Calculated properties

crystal  system  method  remark  ΔETS relative to the clean surface (gas-phase reference for both) [eV]
the reaction N2O* → NO* + N* on Mo(110) precovered with 1.8 CH2CHCHCH2 per nm²  1.12 nm² cell  RPBE//rev-vdW-DF2  the layer has a lower arrangement that the search missed; the layer rearranges into a higher form than its reference, and a lower one may exist; the clean surface's value is doubtful  0.04
reaction Ru(CH3)Cp(CO)2* → Ru(CH2)Cp(CO)2* + H* on Ru(0001) precovered with 10.1 O per nm²  slab cell with a surface area of 1.59 nm²  optB88-vdW//rev-vdW-DF2  the same calculation in rev-vdW-DF2 missed its lab check on clean surfaces' barriers; the clean surface was searched harder than the layer; it binds differently on the clean surface  2.41